DFT results

- octafluorocyclobutane adsorbed on α-quartz SiO2(0001) with 9.7 geminal silanols per nm², coverage 0.70 per nm², intact: RPBE-D3//r²SCAN+rVV10 (remark: the same calculation in r2SCAN+rVV10 missed its lab check) adsorption energy (negative if bound) -0.19 eV
- O adatom on H-terminated Ge(110) (one H per top-layer Ge atom), coverage 0.74 per nm²: RPBE-D3//r²SCAN+rVV10 (remark: not checked against measurements; at best metastable, as a reacted form is lower in r2SCAN+rVV10; a bond of the surface opens) adsorption energy (negative if bound) -4.59 eV, adsorption energy (against half a free O2 molecule) -1.70 eV
- transition state for the gas-phase protolysis reaction GeH4 + N2H4 → GeH3NHNH2 + H2, singlet path: ωB97X-D3(BJ) Ge-H distance (breaking bond) 2.07 Å, Ge-H Mayer bond order (breaking bond) 0.44, H-N distance (breaking bond) 1.18 Å, H-N Mayer bond order (breaking bond) 0.53, Ge-N distance (forming bond) 1.99 Å, Ge-N Mayer bond order (forming bond) 0.69
- •Si≡N3 defect near the interface of Si3N4 on polar-face Al0.25Ga0.75N, 5.1 Å into the amorphous Si3N4 from interface 2, the N face, (000-1), of Al0.25Ga0.75N against Si3N4, total charge 0, reaction: Si-H + H′2 → Si-H′ + HH′: r²SCAN+rVV10 (remark: one path at one site in one model; the products have a lower arrangement; not checked against measurements) reverse barrier 0.55 eV, reaction energy (final less initial state) 1.73 eV
- gaseous CdH2⁺, doublet, cation of: cadmium dihydride: ωB97X-D3(BJ) harmonic wavenumber (mode 1 of 3 in ascending order) 258 cm-1, harmonic wavenumber (mode 2 of 3 in ascending order) 895 cm-1, harmonic wavenumber (mode 3 of 3 in ascending order) 1419 cm-1
- Rh(acac)(cod) adsorbed on Rh(111) precovered with 2.5 CH3 per nm², 1.57 nm² cell, acac: acetylacetonate, cod: 1,5-cyclooctadiene: r²SCAN+rVV10//rev-vdW-DF2 (remark: the same calculation in rev-vdW-DF2 missed its lab check on clean surfaces; the layer rearranges into a higher form than its reference, and a lower one may exist; the search may have missed a lower arrangement of the layer; the slab's lower magnetic state isn't used) adsorption energy (negative if bound) -2.95 eV, change in adsorption energy from the clean surface (positive if weaker) 0.42 eV
- the reaction AlH(hfac)* → Al(hfac)* + H* on Ir(111), hfac: hexafluoroacetylacetonate: harmonic transition-state theory on r²SCAN+rVV10//rev-vdW-DF2 (remark: the same calculation in rev-vdW-DF2 missed its lab check on barriers; a bond is so stretched that an adsorbate may be little more than its pieces; the barrier may be far too high, as the path may not begin at the reactant's lowest pose) log10 of the forward rate constant in s⁻¹ (200 °C) 8.7, log10 of the forward rate constant in s⁻¹ (300 °C) 9.3, log10 of the forward rate constant in s⁻¹ (400 °C) 9.8
- wurtzite-structure GaN with 16.7% of its cation sites occupied by Sb, stress-free, one quasi-random Ga40Sb8N48 cell: r²SCAN+rVV10 mean Bader charge of Ga 1.65 e, mean Bader charge of Sb 1.50 e, mean Bader charge of N -1.63 e